O at the Cu(111)/TaN(0001) coincidence interface with N-terminated WC-type TaN, one impurity atom per 0.66 nm², near-coincidence match of 4:3 surface cells, in-plane rotation 30°, misfit accommodated by straining TaN -0.6% and -0.6% / PBEsol (remark: not checked against measurements; an idealized interface, with no sites tried inside the TaN) / segregation energy at the most stable site, relative to an interstitial site in bulk Cu (negative = favorable segregation): -0.21 eV
4H-carborundum in P6_3mc, No. 186, palladium substitutional on silicon, lowest-energy configuration for each charge state / r2SCAN (remark: not checked against measurements) / (0/+) donor level above the valence band: 0.75 eV / d(E_T − E_V)/dp, +1/0 level: 5 meV/GPa / d(E_C − E_T)/dp, +1/0 level: -2 meV/GPa
polar orthorhombic (Pca21) Hf0.5Zr0.5O2, film orientation (011), biaxial strain -2%, alloy model: one Hf16Zr16O64 SQS, domain state: single, tensor axes: 1 = long axis, 3 = P direction from the fluorite reference / PBEsol (remark: not checked against measurements) / piezoelectric constant e33: -1.51 C m⁻² / piezoelectric constant e31: -0.94 C m⁻² / piezoelectric constant e32: -1.39 C m⁻² / piezoelectric constant e15: -0.05 C m⁻² / piezoelectric constant e24: 0.89 C m⁻²
aqueous complex formation ([Hg(H2O)6]^2+ + C3H3N2^- = [Hg(C3H4N2)(OH)(H2O)]^+ + 4 H2O), ligand, in any protonation state: pyrazole / PBE0-D3(BJ)/SMD//B3LYP-D4 with no outer waters (remark: the same calculation in ωB97M-V/SMD missed its lab check; the method's mean absolute error on like measurements is 8.8 log units) / log10 K_assoc at T = 25 °C: 31.8